formula  symmetry  functional  bulk modulus [GPa]
Nb₃Ta₄N₇  P-6m2  N12  355
AgAu₂Y₃Mg₃  P-62m  r²SCAN  72
AlScGa₄Y₂N₈  Amm2  PET-OMAD-S (machine-learned potential)  148
InGa4P4As  Cm  PBEsol  77